Computed values

r²SCAN gives indium-doped ZnTe (F-43m) with a dopant concentration of 5.6×10²⁰ atoms/cm³ (3.12% of the zinc replaced) (r2SCAN+rVV10 cell dimensions of the dopant-free crystal, periodic dopants in the neutral charge state, local point group -43m) (remark: not checked against measurements) an average distance from In to its nearest neighbors of 2.895 Å, a displacement Δr of In relative to the host lattice site of 0.00 Å, a magnetic moment per dopant atom of 0.91 μ_B and a mean nearest-neighbour distance at the substitution site in the pristine host of 2.633 Å. r²SCAN gives indium-doped ZnSe (F-43m) with a dopant concentration of 6.9×10²⁰ atoms/cm³ (3.12% of the zinc replaced) (regular array of uncharged dopant atoms, r2SCAN-optimized cell of the undoped host, site point group -43m) (remark: not checked against measurements) an average distance from In to its nearest neighbors of 2.689 Å, a displacement Δr of In relative to the host lattice site of 0.00 Å, a magnetic moment per dopant atom of 0.68 μ_B and a mean nearest-neighbour distance at the substitution site in the pristine host of 2.454 Å.